Calculated properties

When Bi₂O₂Se in I4/mmm, #139 (+3% biaxial strain in the (100) plane, other dimensions held) is calculated with hybrid DFT (HSE06), the calculated smallest valence-to-conduction band gap at the same k-point is 1.710 eV, the total energy per atom referenced to zero strain is 18.63 meV/atom and the mean biaxial stress (tension positive) is 5.058 GPa.

When Hg₂Cd₂Se₃Te in P4̄m2, #115 is calculated with DFT (r2SCAN) (remark: doubtful: the gap is so narrow that the bands may be crossed or inverted), the calculated smallest valence-to-conduction band gap at the same k-point is 0.067 eV.